Relaxed structures from a DFT study of octafluorocyclobutane adsorbed on bare In0.5Ga0.5As(110)

They can include metastable forms and reference structures, such as a clean host or a free molecule. Learned potentials proposed many of the starting structures, and made any amorphous part.

A slab (As30C4F8Ga15In15), relaxed in r2SCAN+rVV10 with the first 24 atoms held:
72
Lattice="10.1604 0 0 -0.0606 14.3474 0 0 0 30" pbc="T T F"
As 9.29 2.441 5
As 2.495 7.223 5.001
As 5.863 12.005 5.002
As 2.868 0.101 5.187
As 6.235 4.884 5.186
As 9.6 9.665 5.185
In 0.324 0.246 5.726
In 3.692 5.027 5.726
In 7.057 9.808 5.729
Ga 7.025 2.679 5.833
Ga 0.23 7.46 5.834
Ga 3.598 12.243 5.835
As 5.894 1.146 7.337
In 0.028 3.471 7.277
As 9.26 5.927 7.338
In 3.393 8.253 7.279
As 2.467 10.711 7.339
In 6.761 13.036 7.279
Ga 3.418 1.101 7.382
Ga 6.785 5.884 7.382
Ga -0.008 10.668 7.379
As 2.648 3.445 7.492
As 6.013 8.226 7.495
As 9.381 13.01 7.493
As 5.93 4.763 9.436
As 9.289 9.555 9.435
As 2.5 14.336 9.442
In 6.849 2.303 9.487
As 9.474 2.274 9.533
Ga 3.447 4.688 9.484
In 0.051 7.098 9.481
As 2.676 7.051 9.533
Ga 6.806 9.474 9.484
As 6.044 11.84 9.538
In 3.419 11.878 9.485
Ga 0.013 14.254 9.488
As 2.544 3.522 11.476
As 5.9 8.297 11.471
As 9.27 13.097 11.485
As 6.078 1.022 11.641
Ga 0.08 3.468 11.582
As 9.44 5.809 11.627
Ga 3.435 8.236 11.588
As 2.628 10.575 11.619
Ga 6.805 13.023 11.598
In 3.453 1.064 11.701
In 6.814 5.844 11.691
In 0.005 10.636 11.693
Ga 7.142 2.611 13.138
Ga 0.334 7.388 13.139
Ga 3.671 12.155 13.127
In 3.673 5.042 13.245
In 7.034 9.805 13.242
In 0.304 0.271 13.253
As 9.489 2.626 13.771
As 2.678 7.387 13.785
As 6.009 12.135 13.767
As 6.144 4.658 13.973
As 9.504 9.44 13.973
As 2.714 14.213 13.972
F 8.859 13.175 15.194
F 6.998 0.692 15.482
C 8.349 13.295 16.436
C 7.144 14.298 16.583
F 0.069 0.516 16.734
F 8.093 12.09 16.936
F 6.004 13.758 16.998
C 9.211 14.197 17.392
F 8.161 2.038 17.451
C 8.007 0.737 17.685
F 9.726 13.571 18.447
F 7.517 0.539 18.913

A slab (As30C4F8Ga15In15), relaxed in r2SCAN+rVV10 with the first 24 atoms held:
72
Lattice="10.1604 0 0 -0.0606 14.3474 0 0 0 30" pbc="T T F"
As 9.29 2.441 5
As 2.495 7.223 5.001
As 5.863 12.005 5.002
As 2.868 0.101 5.187
As 6.235 4.884 5.186
As 9.6 9.665 5.185
In 0.324 0.246 5.726
In 3.692 5.027 5.726
In 7.057 9.808 5.729
Ga 7.025 2.679 5.833
Ga 0.23 7.46 5.834
Ga 3.598 12.243 5.835
As 5.894 1.146 7.337
In 0.028 3.471 7.277
As 9.26 5.927 7.338
In 3.393 8.253 7.279
As 2.467 10.711 7.339
In 6.761 13.036 7.279
Ga 3.418 1.101 7.382
Ga 6.785 5.884 7.382
Ga -0.008 10.668 7.379
As 2.648 3.445 7.492
As 6.013 8.226 7.495
As 9.381 13.01 7.493
As 5.922 4.771 9.437
As 9.294 9.553 9.439
As 2.503 14.328 9.436
In 6.846 2.315 9.481
As 9.471 2.269 9.531
Ga 3.439 4.691 9.483
In 0.051 7.095 9.483
As 2.677 7.057 9.538
Ga 6.807 9.472 9.488
As 6.047 11.839 9.534
In 3.422 11.869 9.489
Ga 0.02 14.253 9.484
As 2.534 3.515 11.471
As 5.904 8.314 11.485
As 9.278 13.087 11.476
As 6.074 1.026 11.627
Ga 0.069 3.453 11.587
As 9.422 5.793 11.618
Ga 3.439 8.24 11.597
As 2.651 10.586 11.642
Ga 6.814 13.033 11.583
In 3.448 1.062 11.692
In 6.799 5.853 11.694
In 0.025 10.629 11.699
Ga 7.129 2.605 13.138
Ga 0.305 7.372 13.126
Ga 3.715 12.176 13.139
In 0.307 0.259 13.245
In 3.668 5.023 13.242
In 7.038 9.835 13.253
As 9.473 2.605 13.785
As 2.644 7.353 13.766
As 6.062 12.19 13.773
As 6.138 4.656 13.973
As 9.508 9.431 13.971
As 2.717 14.223 13.973
F 5.508 8.367 15.184
F 3.607 10.248 15.507
C 5.008 8.481 16.43
C 3.807 9.487 16.595
F 6.825 10.051 16.725
F 4.749 7.273 16.924
F 2.664 8.948 17.001
C 5.879 9.371 17.388
F 4.766 11.557 17.506
C 4.616 10.25 17.709
F 6.412 8.733 18.426
F 4.134 10.021 18.935

A slab (As30C4F8Ga15In15), relaxed in r2SCAN+rVV10 with the first 24 atoms held:
72
Lattice="10.1604 0 0 -0.0606 14.3474 0 0 0 30" pbc="T T F"
As 9.29 2.441 5
As 2.495 7.223 5.001
As 5.863 12.005 5.002
As 2.868 0.101 5.187
As 6.235 4.884 5.186
As 9.6 9.665 5.185
In 0.324 0.246 5.726
In 3.692 5.027 5.726
In 7.057 9.808 5.729
Ga 7.025 2.679 5.833
Ga 0.23 7.46 5.834
Ga 3.598 12.243 5.835
As 5.894 1.146 7.337
In 0.028 3.471 7.277
As 9.26 5.927 7.338
In 3.393 8.253 7.279
As 2.467 10.711 7.339
In 6.761 13.036 7.279
Ga 3.418 1.101 7.382
Ga 6.785 5.884 7.382
Ga -0.008 10.668 7.379
As 2.648 3.445 7.492
As 6.013 8.226 7.495
As 9.381 13.01 7.493
As 5.93 4.764 9.436
As 9.289 9.554 9.434
As 2.5 14.335 9.442
In 6.848 2.306 9.484
As 9.474 2.274 9.534
Ga 3.446 4.688 9.484
In 0.051 7.097 9.482
As 2.676 7.052 9.533
Ga 6.806 9.473 9.485
As 6.043 11.839 9.536
In 3.418 11.877 9.485
Ga 0.013 14.254 9.487
As 2.544 3.523 11.477
As 5.9 8.298 11.472
As 9.267 13.092 11.482
As 6.077 1.021 11.633
Ga 0.08 3.47 11.583
As 9.44 5.811 11.629
Ga 3.436 8.237 11.588
As 2.631 10.577 11.622
Ga 6.801 13.021 11.595
In 3.452 1.065 11.701
In 6.812 5.844 11.693
In 0.007 10.633 11.692
Ga 7.139 2.604 13.138
Ga 0.335 7.389 13.14
Ga 3.68 12.156 13.129
In 0.306 0.266 13.243
In 3.674 5.042 13.246
In 7.033 9.809 13.242
As 9.488 2.62 13.77
As 2.68 7.388 13.786
As 6.019 12.142 13.771
As 6.145 4.654 13.972
As 9.503 9.441 13.973
As 2.714 14.213 13.973
F 6.634 0.843 15.338
F 8.731 13.575 15.332
C 7.266 0.755 16.519
C 8.471 14.164 16.517
F 9.637 0.397 16.979
F 7.508 1.974 16.997
F 7.541 11.977 17.083
F 5.392 13.563 17.074
C 7.764 13.206 17.547
C 6.496 14.141 17.545
F 6.312 0.366 18.725
F 8.385 13.15 18.727

A slab (As30C4F8Ga15In15), relaxed in r2SCAN+rVV10 with the first 24 atoms held:
72
Lattice="10.1604 0 0 -0.0606 14.3474 0 0 0 30" pbc="T T F"
As 9.29 2.441 5
As 2.495 7.223 5.001
As 5.863 12.005 5.002
As 2.868 0.101 5.187
As 6.235 4.884 5.186
As 9.6 9.665 5.185
In 0.324 0.246 5.726
In 3.692 5.027 5.726
In 7.057 9.808 5.729
Ga 7.025 2.679 5.833
Ga 0.23 7.46 5.834
Ga 3.598 12.243 5.835
As 5.894 1.146 7.337
In 0.028 3.471 7.277
As 9.26 5.927 7.338
In 3.393 8.253 7.279
As 2.467 10.711 7.339
In 6.761 13.036 7.279
Ga 3.418 1.101 7.382
Ga 6.785 5.884 7.382
Ga -0.008 10.668 7.379
As 2.648 3.445 7.492
As 6.013 8.226 7.495
As 9.381 13.01 7.493
As 5.93 4.762 9.436
As 9.289 9.553 9.434
As 2.501 14.335 9.441
In 6.851 2.303 9.487
As 9.476 2.275 9.535
Ga 3.446 4.687 9.484
In 0.052 7.097 9.482
As 2.677 7.051 9.533
Ga 6.806 9.473 9.485
As 6.044 11.839 9.538
In 3.419 11.877 9.484
Ga 0.013 14.254 9.486
As 2.546 3.522 11.478
As 5.902 8.296 11.474
As 9.27 13.093 11.479
As 6.081 1.02 11.642
Ga 0.082 3.47 11.585
As 9.442 5.811 11.629
Ga 3.437 8.234 11.588
As 2.628 10.573 11.618
Ga 6.805 13.02 11.599
In 3.456 1.064 11.699
In 6.815 5.842 11.691
In 0.005 10.633 11.692
Ga 7.144 2.607 13.142
Ga 0.336 7.39 13.141
Ga 3.672 12.153 13.124
In 0.314 0.266 13.238
In 3.675 5.041 13.246
In 7.035 9.805 13.247
As 9.492 2.618 13.773
As 2.681 7.387 13.786
As 6.008 12.134 13.77
As 6.147 4.656 13.972
As 9.506 9.442 13.975
As 2.718 14.212 13.969
F 8.859 13.39 15.19
F 7.267 0.437 15.62
C 8.134 14.001 16.159
F 0.238 0.483 16.859
F 7.718 11.689 16.9
C 9.126 0.328 17.227
C 7.645 12.973 17.241
F 8.624 1.484 17.671
F 6.423 13.271 17.693
C 8.78 13.48 18.207
F 9.806 12.624 18.267
F 8.386 13.82 19.432
